Computed values

ωB97M-V/SMD//B3LYP-D4 with no outer waters gives aqueous [Ge(C2H4O2)(OH)3]⁻ (trigonal bipyramidal, singlet, ligand bound by 2 alcohol O; ligand, in any protonation state: ethylene glycol) an IAO-derived charge on the germanium atom of 1.67 e, an intrinsic atomic orbital charge on the ethylene glycol ligand of -1.09 e, an average intrinsic atomic orbital (IAO) charge per OH ligand of -0.53 e and a net atomic charge of the most positive H from IAO population analysis of 0.395 e.